First-principles data

## bare TiN(100), H2 adsorbed on a full inhibitor layer of N,N-dimethylaniline (bound by PhNMe2 → C8H10N* + ½ H2; 2.2 per nm²), 1.78 nm² cell, gas at 10 Pa
transition-state theory on rev-vdW-DF2//r2SCAN+rVV10 results
remark: r2SCAN+rVV10 missed its lab check on layers' densities and losses
log₁₀ of the equilibrium fractional surface coverage of the undissociated molecule at 250 °C, reactions excluded: -7.6

## bare tungsten(110), H2 adsorbed on a full inhibitor layer of 2,2,6,6-tetramethyl-3,5-heptanedione (enol) (bound by Hthd → C11H19O2* + ½ H2; 1.3 per nm²), surface cell area 1.48 nm², p = 10 Pa
transition-state theory on rev-vdW-DF2//r2SCAN+rVV10 results
remark: r2SCAN+rVV10 missed its lab check on layers' densities and losses
log₁₀ of the equilibrium fractional surface coverage of the undissociated molecule at 250 °C, reactions excluded: -7.1